{"compound": "Ba2HfSe4", "space_group": "I4/mmm, tetragonal", "system": "+0.5% (001) biaxial strain", "method": "DFT (r2SCAN)", "remark": "without LO-TO splitting", "maximum zone-center phonon frequency (no LO-TO splitting) [cm⁻¹]": 224}